First-principles data

| Crystal | Symmetry | System | Functional | Result | measured |
|---|---|---|---|---|---|
| B2 iron rhodium | - | (211) slab | DFT-r2SCAN | work function 4.28 eV | - |
| BeZnSi₂P₄ | I4̄ | - | DFT-r2SCAN | G 67 GPa; elastic modulus 164 GPa | - |
| Hf₅CuBi₃ | P6₃/mcm | (0001) slab | DFT-r2SCAN | work function 3.49 eV | - |
| Bi8Se3 | R-3m | - | HSE06+D3 | HSE06 bulk modulus 51 GPa; shear modulus calculated with the HSE06 hybrid functional 32 GPa; E (HSE06) 80 GPa; Pugh's ratio B/G 1.57; minimum single-crystal shear modulus G_min 18.3 GPa | - |
| Co2VAl | Fm-3m | - | DFT-r2SCAN | mean atomic volume 11.7 Å³/atom | - |
| InGaN₂ | I4̄2d | - | DFT-HSE06 | net spin moment 0.00 μB per atom | - |
| NaHfSe₂ | P3̄m1 | - | DFT-r2SCAN | theoretical density 6.68 g/cm^3; signed distance to the hull of all other phases (positive above) 43 meV per atom; electronic DOS g(EF) 0.41 per eV per atom | - |
| HfNiGa | P6̄2m | - | DFT-r2SCAN | G 92 GPa; elastic modulus 233 GPa | - |
| MgAl2O4 spinel | Fd-3m | - | r2SCAN+rVV10 | net spin moment 0.00 μB per atom | - |
| phosphoryl dibromide fluoride | Pnma | - | G0W0 with spin-orbit coupling | calculated band-gap energy 7.64 eV | - |
| ThTi2O6 | P-31m | - | DFT-r2SCAN | ΔHf -3.60 eV/atom | ThTi2O6 (monoclinic (thorutite), C2/m): formation enthalpy = -3095 kJ/mol (298 K) |
| Ca₂TaMoO₆ | P2₁/c | - | the RPA on the spins' coupling (on r2SCAN+U's orbitals) | RPA ferromagnetic stabilization energy -18 meV per magnetic atom | - |